## otherwise hydrogen-terminated Si(001) 2x1 surface with rebonded SB-type steps, reaction Al(CH3)3(g) → Al(CH3)2* + CH3* (dissociative adsorption) at two neighbouring rebonded atoms at a step's foot (bare Si and bare Si), lateral cell area of 4.73 nm²
RPBE//r2SCAN+rVV10 results
remark: not checked against measurements
precursor-state adsorption energy before reaction (negative = bound): -0.22 eV
reaction energy ΔE, separated reactants → product: -2.06 eV

## hydroxylated α-cristobalite SiO2(101) with 4.9 single silanols per nm², reaction O-GaMe2* + O3 → O-GaMe(CH2-OOOH)* (oxidant's insertion; following O-H* + GaMe3 → O-GaMe2* + CH4; the grafted Ga is bonded to one O and one OH of the surface), lateral cell area of 1.63 nm²
ωB97M-V//r2SCAN+rVV10 results
remark: not checked against measurements; an electron probably moves on adsorption; the surface has already gained unpaired spins
precursor-state adsorption energy before reaction (negative = bound): -0.21 eV

## H/Si0.5Ge0.5(100)-(2×1) with 1 H on every dimer atom, reaction Si-H* + TiCl4 → Si-TiCl3* + HCl (ligand exchange on a hydrogen-ended surface), lateral cell area of 1.22 nm²
r2SCAN+rVV10 results
remark: not checked against measurements; one random arrangement of the alloy
precursor-state adsorption energy before reaction (negative = bound): -0.39 eV
ΔE_rxn from the separated reactants to the separated products: 1.08 eV
E(adsorbed products) − E(separated reactants), before desorption: 0.87 eV
energy of desorption of the gaseous product: 0.21 eV